Computed values

Crystal, Symmetry, System, Functional, Remark, Result
TiMo3Se8, No. 187, "neutral H in an interstitial position, vs. pure elements, 36 atoms/cell", PET-OMAD-S (machine-learned potential), doubtful: it includes the strain energy of another functional's geometry, formation energy -0.38 eV
LiZnPO4, I-4, "(100) surface, 9.5 Å film", HSE06, -, theoretical lowest direct band-gap energy E_dir 5.838 eV
Mg2HfZr3In2, No. 69, -, PBEsol, -, density of states within about 0.4 eV of the Fermi energy 0.817 states/eV per atom; modulus of rigidity (Hill average) 42.86 GPa; Hill-averaged Young's modulus 110.9 GPa; enthalpy of mixing ΔH_mix from the P4/mmm end members MgZr2In and MgHf2In -0.957 meV/atom; Poisson's ratio (Voigt–Reuss–Hill average) 0.294; longitudinal acoustic velocity (polycrystalline average) 4.511 km/s
K2S2O5(010) surface, No. 11, 12.3 Å thick layer, HSE06, -, ionisation energy 6.37 eV
Ca2Co2SiN, Immm, -, r2SCAN, -, average volume per atom 16.5 Å^3/atom
Sr3ZrAl2O9, P-3m1, -, PBEsol, -, density of states within about 0.4 eV of the Fermi energy 0.561 states/eV per atom
NiCuIn4, -, "film, in (101) orientation,, thickness ≈ 7 Å, indexed as {111} in the underlying cubic cell, Sn substituted for the outermost In", optPBE-vdW, -, theoretical band gap Eg 0.00 eV
MoSi2C3, No. 186, "neutral antisite C on the Si sublattice (site 1 of 2), 48-atom supercell", r2SCAN, -, density of states within about 0.4 eV of the Fermi energy 0.291 states/eV per atom
Hf2NiAg3, P4mm, "(110) surface, 4.8 Å film", AM05, -, density of states within about 0.2 eV of the Fermi energy 0.732 states/eV per atom; largest atomic spin magnetic moment 0.000 μB
Sc6In2N, Fm-3m, "neutral N vacancy, 36-atom cell", HSE06, -, density of states within about 0.4 eV of the Fermi energy 0.814 states/eV per atom
YPt2Zn, No. 123, "neutral vacancy on the Y sublattice, vs. pure elements, 32 atoms/cell", r2SCAN, doubtful: it includes the strain energy of another functional's geometry, formation energy 3.75 eV
CsAlSe2(100) surface, No. 15, 10.6 Å thick layer, LDA, -, electron affinity χ 2.79 eV